| Compound | Symmetry | Case | Functional | Remark | Energy of substitution [eV] |
|---|---|---|---|---|---|
| ordered Sn<sub>0.8</sub>Ge<sub>0.2</sub>S<sub>0.8</sub>Se<sub>1.2</sub> | #156 | Bi<sub>Sn</sub> (site 2 of 4), 1-in-12 replacement | SCAN+rVV10 | doubtful: it includes the strain energy of another functional's geometry | 1.23 |
| GeS<sub>2</sub> | #122 | Re<sub>Ge</sub>, 1-in-10 replacement | hybrid DFT (HSE06) | doubtful: it includes the strain energy of another functional's geometry | 1.58 |
| In<sub>2</sub>CuAu<sub>3</sub> | #99 | Al<sub>In</sub> (next to 6 Au and 4 Cu), 1-in-8 replacement | hybrid DFT (HSE06) | - | -0.42 |
| zinc-blende ZnS | - | Si<sub>S</sub>, 1-in-16 replacement | DFT (r2SCAN) | - | 5.11 |
| ZnN<sub>6</sub> | #5 | Fe<sub>Zn</sub>, 1-in-4 replacement | PET-OMat-S (machine-learned potential) | - | 1.41 |
| ordered In<sub>0.875</sub>Al<sub>0.125</sub>P<sub>0.5</sub>As<sub>0.5</sub> | #8 | Se<sub>P</sub> (site 2 of 4), 1-in-12 replacement | r²SCAN+rVV10+SOC | doubtful | 0.22 |
| A15 IrTi<sub>3</sub> | #223 | Al<sub>Ti</sub>, 1-in-24 replacement | DFT (LDA) | doubtful: it includes the strain energy of another functional's geometry | -0.43 |
| InSb<sub>2</sub>O<sub>4</sub>Br | #123 | Cl<sub>Br</sub>, 1-in-4 replacement | MACE-MPA-0 (machine-learned potential) | - | -0.35 |
| A15 PdV<sub>3</sub> | #223 | Mo<sub>V</sub>, 1-in-24 replacement | hybrid DFT (HSE06) | - | 0.37 |
| ordered Ge<sub>0.75</sub>Si<sub>0.25</sub> | #26 | Ga<sub>Ge</sub> (site 3 of 3), 1-in-24 replacement | PET-MAD-S 1.6 (machine-learned potential) | - | -0.04 |
| SrO<sub>2</sub> | #63 | Y<sub>Sr</sub>, 1-in-12 replacement | r²SCAN+D3(BJ) | - | -1.90 |
| GaPt<sub>2</sub>Ti<sub>3</sub> | #123 | Hg<sub>Ga</sub>, 1-in-4 replacement | vdW-DF2 | doubtful: it includes the strain energy of another functional's geometry | 1.51 |
| BiSnAu | #156 | Al<sub>Sn</sub>, 1-in-9 replacement | DFT (r2SCAN) | - | 0.11 |
| FeNaCs<sub>2</sub>Cl<sub>6</sub> | #139 | Br<sub>Cl</sub>, 1-in-18 replacement | DFT (r2SCAN) | - | 0.44 |
| Al<sub>2</sub>Zn<sub>2</sub>MgCa | #164 | Ag<sub>Zn</sub>, 1-in-12 replacement | r²SCAN+SOC | - | -0.04 |
| In<sub>6</sub>ZnY | #123 | Pb<sub>In</sub> (site 1 of 2), 1-in-24 replacement | DFT (r2SCAN) | - | 0.14 |